| Crystal | Case | Theory | Remark | Result |
|---|---|---|---|---|
| Bi_2 on θ-TaN(0001) terminated by 1 ML NH at the next N sites | lowest-energy structure found, unreacted with the surface | RPBE | the same calculation in r2SCAN+rVV10 missed its lab check; an idealized termination | cluster binding energy per atom with respect to atoms in vacuum (> 0 if bound) 1.25 eV |
| a 3-atom Sn cluster on monolayer MoSe2 | lowest form found, unreacted with the surface | GGA-PBEsol | the same calculation in r2SCAN+rVV10 missed its lab check; the program warned about an electronic state | cluster binding energy per atom with respect to atoms in vacuum (> 0 if bound) 2.43 eV |
| 6-atom Sn cluster on the clean buckled-dimer Ge(100)-p(2×2) surface | lowest-energy structure found, unreacted with the surface | rev-vdW-DF2 | the same calculation in r2SCAN+rVV10 missed its lab check; a larger cell may hold a lower, longer shape; rests on an intact structure that is metastable against reacting with the surface; the program warned about an electronic state; the flat form isn't level | cluster binding energy per atom with respect to atoms in vacuum (> 0 if bound) 3.38 eV |
| Ni_6 on single-layer MoTe2 | lowest-energy structure found, unreacted with the surface | rev-vdW-DF2 | the same calculation in r2SCAN+rVV10 missed its lab check; an atom lies within the surface; rests on an intact structure that is metastable against reacting with the surface; the program warned about an electronic state | cluster binding energy per atom with respect to atoms in vacuum (> 0 if bound) 3.45 eV |
| Nb_4 cluster adsorbed on a freestanding MoS2 monolayer with a top-side S vacancy concentration of 1/16 | lowest-energy structure found, unreacted with the surface | HSE06+D3(BJ)//r2SCAN+rVV10 | the same calculation in r2SCAN+rVV10 missed its lab check; rests on an intact structure that is metastable against reacting with the surface; the flat form isn't level | cluster binding energy per atom with respect to atoms in vacuum (> 0 if bound) 5.17 eV |
| manganese cluster (n = 6) on a bare InP(110) substrate | lowest-energy structure found, unreacted with the surface | r2SCAN+rVV10 | this method missed its lab check; a larger cell may hold a lower, longer shape; rests on an intact structure that is metastable against reacting with the surface; the flat form isn't level | cluster binding energy per atom with respect to atoms in vacuum (> 0 if bound) 2.72 eV |
| 6-atom Sb cluster on TiN(111) capped by 1 ML F occupying the N sites of the following layer | lowest-energy structure found, unreacted with the surface | GGA-PBEsol | the same calculation in r2SCAN+rVV10 missed its lab check; an idealized termination | cluster binding energy per atom with respect to atoms in vacuum (> 0 if bound) 2.59 eV; energy required to break up into separate 4- and 2-atom clusters on the surface 1.45 eV; energy required to break up into separate 3- and 3-atom clusters on the surface 3.20 eV |
| cobalt cluster (n = 4) on a bare IrO2(110) substrate | lowest-energy structure found, unreacted with the surface | r2SCAN+rVV10 | this method missed its lab check; the thin slab distorts | cluster binding energy per atom with respect to atoms in vacuum (> 0 if bound) 4.49 eV; energy required to break up into separate 2- and 2-atom clusters on the surface 0.64 eV |
| 2-atom gold cluster supported on monolayer SnS2 in the 1T phase | lowest-energy structure found, unreacted with the surface | HSE06+D3(BJ)//r2SCAN+rVV10 | the same calculation in r2SCAN+rVV10 missed its lab check | cluster binding energy per atom with respect to atoms in vacuum (> 0 if bound) 1.81 eV |
| Ni_5 on hydroxylated m-HfO2(-111) (2.3 terminal and 2.3 bridging OH groups per nm²) | lowest-energy structure found, unreacted with the surface | rev-vdW-DF2 | the same calculation in r2SCAN+rVV10 missed its lab check; the program warned about an electronic state | cluster binding energy per atom with respect to atoms in vacuum (> 0 if bound) 3.26 eV |
| a 2-atom Pt cluster on bare C54-TiSi2(001) | lowest form found, including any reaction with the surface | GGA-PBEsol | the same calculation in r2SCAN+rVV10 missed its lab check; may include a change of the surface itself; it reacts with the surface, and a lower structure may well be missing; the program warned about an electronic state; the thin slab distorts; the surface is metastable, as it has a lower form | cluster binding energy per atom with respect to atoms in vacuum (> 0 if bound) 7.25 eV |
| Sb6 supported on 4H-SiC(0001) with one H bonded to every surface Si atom | lowest-energy structure found, unreacted with the surface | HSE06+D3(BJ)//r2SCAN+rVV10 | the same calculation in r2SCAN+rVV10 missed its lab check | cluster binding energy per atom with respect to atoms in vacuum (> 0 if bound) 2.45 eV; energy required to break up into separate 4- and 2-atom clusters on the surface 1.63 eV |
| Al_n (n = 4) on bare rutile-phase TiO2(110) | lowest-energy structure found, unreacted with the surface | HSE06+D3(BJ)//r2SCAN+rVV10 | the same calculation in r2SCAN+rVV10 missed its lab check; an atom lies within the surface; the lowest form lies wholly beneath the top layer; depends on the slab's thickness | cluster binding energy per atom with respect to atoms in vacuum (> 0 if bound) 5.06 eV; energy required to break up into separate 2- and 2-atom clusters on the surface -0.48 eV |